Simulation summary

According to DSH, a Ru atom occupying a Zr lattice site (Ru_Zr) in Se3Zr in P21/m, monoclinic (1/8 substitution) has a computed widest gap near the Fermi level of 1.235 eV and a computed gap between filled and empty levels of 1.235 eV. Experiment gives undoped Se3Zr (Se3Zr type, P21/m) an optical gap of 1.25 eV.
At the PET-OMat-S (machine-learned potential) level, CoCrV2 in P4/mmm, tetragonal shows a volume of 12.1 Å³ per atom.
At the r²SCAN level, Cd4FeOTeSe3 in P1 shows a formation energy of -0.65 eV per atom.
According to HSE, the (110) surface of BeCN2 in I-42d (13.6 Å film) has an ionization energy of 7.37 eV.
According to GGA-PBEsol, a neutral missing Au atom (v_Au) (next to 2 Au, 4 Mg and 6 Pd) in Au5Mg2Pd5 in C2/m, monoclinic (36-atom supercell, elemental reference states) has a formation energy of 1.61 eV.
According to HISS+SOC, a CuLaSe3Sr(010) slab in P21/m, monoclinic (film 10.3 angstroms in thickness) has an electron affinity of 3.52 eV.
At the HSE03 level, Be substituting for Si in Co2AlSi2 in P-3m1 (8.33% Be) shows a density of states within about 0.4 eV of the Fermi level of 0.316 states/eV per atom.
At the r²SCAN level, Zr substituting for Ta in Ta2W2MoN5 in P-6m2 (1 in 8) shows a lattice constant a of 2.904 Å and a mean distance from the doped site to its 6 nearest neighbours of 2.267 Å.
According to SevenNet-0 (machine-learned potential), F12Na2OsRu in C2, monoclinic has a bulk modulus of 13 GPa.
According to r²SCAN, a neutral Al interstitial in Ir2CoAl4 in R-3m (28-atom cell) has a density of states within about 0.4 eV of the Fermi level of 0.418 states/eV per atom.
According to r²SCAN, PSbSnZn in Cc, monoclinic has a lattice constant a of 8.466 Å, a lattice constant b of 8.469 Å, a lattice constant c of 7.298 Å and a β of the conventional cell of 125.3 °.
According to PET-OMAD-S (machine-learned potential), an ordered In0.5Ga0.5P0.5As0.5(010) slab in Pmm2, orthorhombic (film 18.3 angstroms in thickness) has a surface energy of 0.64 J/m².